Simulation summary

Fm-3m Cs2SnCl6 (100)/I4/mmm Ca4Sb2O (001) stack by r2SCAN+rVV10 → work of separation 0.171 J/m², shortest distance across 3.01 Å, interface dipole -0.875 eV
P4/mmm MnPd (101)/P63/mmc Hf (0001) stack by r2SCAN+rVV10 → work of separation 3.82 J/m², shortest distance across 2.61 Å, contact potential 0.131 eV
bilayer TcTe2 by r2SCAN+rVV10 (remark: this method failed a lab check: work of separation) → work of separation 0.325 J/m²
R3m InSe (0001)/Fdd2 TiP2S6 (110) stack by r2SCAN+rVV10 → work of separation 0.146 J/m², shortest distance across 3.46 Å, interface dipole -0.174 eV
Pa-3 CoS2 (100)/I-42m Cu2CdSnS4 (001) stack by r2SCAN+rVV10 (remark: this method failed a lab check: work of separation) → work of separation 0.639 J/m²
R-3c Al2O3 (0001)/R-3m Ba3P2O8 (0001) stack by r2SCAN+rVV10 → work of separation 1.53 J/m², shortest distance across 1.86 Å, interface dipole 2.31 eV
P6/mmm NbB2 (10-11)/Pmn21 WTe2 (001) stack by r2SCAN+rVV10 → work of separation 0.641 J/m², shortest distance across 2.65 Å, contact potential -0.225 eV
P63/mmc BN (0001)/Fm-3m Mg2Sn (110) stack, fit 2 by r2SCAN+rVV10 → work of separation 0.231 J/m², shortest distance across 4.00 Å, interface dipole -0.139 eV
R-3m RbTbS2 (10-11)/Fm-3m Mg2Si (111) stack, fit 3 by r2SCAN+rVV10 → work of separation 0.478 J/m², shortest distance across 2.50 Å, interface dipole -1.36 eV
I-43d Y2C3 (110)/Pm-3m RuAl (110) stack by r2SCAN+rVV10 → work of separation 2.80 J/m², shortest distance across 1.90 Å, contact potential -1.84 eV
I4/mmm In(110) on Cmcm ZrSi2(010), fit 2 by r2SCAN+rVV10 → work of separation 2.09 J/m², shortest distance across 2.71 Å
P-4m2 InGaSb2(100) [zincblende (110)] on Fd-3m Si(110) by r2SCAN+rVV10 → work of separation 1.59 J/m², shortest distance across 2.39 Å, interface dipole -0.603 eV
Pnma SnS (100)/P-3m1 CaMg2Bi2 (10-11) stack by r2SCAN+rVV10 → work of separation 0.492 J/m², shortest distance across 2.56 Å, interface dipole 0.165 eV
P-3m1 Ta2C (0001)/R-3m Sb (0001) stack by r2SCAN+rVV10 → work of separation 2.01 J/m², shortest distance across 2.70 Å, contact potential 0.792 eV
I4/mmm In(101) on P63/mmc Cr2AlC(10-10), fit 4 by r2SCAN+rVV10 → work of separation 1.74 J/m², shortest distance across 2.36 Å, contact potential -0.458 eV
Fm-3m LiF (100)/P312 SrGeTeO6 (11-20) stack by r2SCAN+rVV10 → work of separation 0.674 J/m², shortest distance across 1.86 Å, interface dipole -1.29 eV